DFT results

- adsorbate-free Al(111), Pt atom (in C3H9Pt; bonded to 3 C, and to 4 Al of the surface) of reacted Pt(MeCp)Me3 (split into C3H9Pt (on Al) and C6H7 (on Al)), adsorbed at a surface density of 0.91 × 10¹⁴ per cm²: r2SCAN ΔSCF on r2SCAN+rVV10 geometries (remark: not checked against measurements; other products may be lower; less sure for a transition metal in a compound) core-level Pt 4f7/2 binding-energy shift (relative to Pt bonded to 8 C in gaseous Pt(MeCp)Me3, after adding the adsorbate-free surface's work function) -2.03 eV, initial-state part of the Pt 4f7/2 shift (relative to Pt bonded to 8 C in gaseous Pt(MeCp)Me3, after adding the adsorbate-free surface's work function) 0.62 eV, final-state (screening) part of the Pt 4f7/2 shift (relative to Pt bonded to 8 C in gaseous Pt(MeCp)Me3, after adding the adsorbate-free surface's work function) -2.65 eV